Computed values

At the PET-OMat-S (machine-learned potential) level, Co₃Al₂Fe intermetallic (#164) shows a cell volume per atom of 11.6 Å³/atom.
At the DFT-PBEsol level, a vanadium atom occupying a Fe lattice site (6-fold site) in iron cobalt oxide Fe₃Co₃O₈ (#166) (substituted fraction x = 1/6) (remark: doubtful) shows an electronic DOS in a window of about ±0.4 eV centered on the Fermi energy of 0.669 states/eV per atom, a spin polarisation near the Fermi level of -81.38 %, a total magnetization of the cell of 15 μ_B and a largest local magnetic moment (spin contribution) of 3.389 μ_B.
At the PW91 level, α-Sn (311) (11.8 Å thick hydrogen-passivated film) shows an electron affinity of 4.50 eV.
According to DFT-PBEsol, the (010) surface of rubidium palladium selenide Rb₂Pd₃Se₄ (#70) (8.3 Å thin film) has a surface formation energy of 0.78 J/m².